Calculated properties

Formula; Symmetry; Functional; Result
Cr₂W₅; C2/m; r2SCAN; "a 9.747 Å; cell length b 3.093 Å; lattice parameter c 6.915 Å; density ρ 16.48 g/cm³; average nearest-neighbor distance 2.648 Å; conventional unit cell angle β 98.38 deg"
As₇In₈Sb; P-4m2; r2SCAN; "a 8.728 Å; lattice parameter c 6.158 Å; density ρ 5.538 g/cm³; average nearest-neighbor distance 2.656 Å; smallest first-neighbour distance of arsenic 2.642 Å; longest center-to-vertex distance in the As coordination polyhedron 2.670 Å"